| Crystal | Case | Method | Remark | d_TS(C-H), breaking bond [Å] | Transition-state imaginary-mode wavenumber with immobile slab atoms, sign dropped [cm⁻¹] | q_Bader(ads) at the TS [e] | Change in forward activation energy on including zero-point energy [eV] |
|---|---|---|---|---|---|---|---|
| reaction cyclo[C(CH3)CH2CH2CHCH]* → MeCpH* + H* on Ir(100) | MeCpH: 1-methylcyclopentadiene | rev-vdW-DF2 | - | 1.41 | 653 | -0.10 | -0.11 |
| splitting of surface-bound CH3N(CH3)CHC(CH2)O into surface-bound CH3N(CH2)CHC(CH2)O and one hydrogen adatom on the nickel/silicon-terminated (010) face of NiSi (b the shortest axis, c the longest) | - | rev-vdW-DF2 | - | 2.00 | 149 | -1.52 | -0.17 |
| the reaction C2H5* → C2H4* + H* on Si-terminated Mo5Si3(110) | - | rev-vdW-DF2 | - | 1.56 | 934 | -0.88 | -0.17 |
| Mo((CH3)3CN)2(N(CH3)2)2* → Mo((CH3)3CN)2(CH3NCH2)(N(CH3)2)* + H* step on Mo(110) with a preadsorbed CH3 layer of 5.7 nm⁻² | 1.75 nm² surface supercell | rev-vdW-DF2 | getting through the layer probably has a higher barrier | 1.54 | 764 | -1.50 | -0.06 |